Formula	Case	Theory	Remark	Thermodynamic transition level ε(0/-1) relative to the 4H-SiC valence band maximum [eV]
a Si vacancy near the interface of SiO2 on the polar faces of 4H-SiC (model 3)	5.8 Å into the 4H-SiC from interface 1, the Si face, (0001), of 4H-SiC against SiO2, at a site bonded to 4 C	r²SCAN	one site in one model; the defect moves or rebonds away from this site; the same calculation in HSE06 missed its lab check	1.43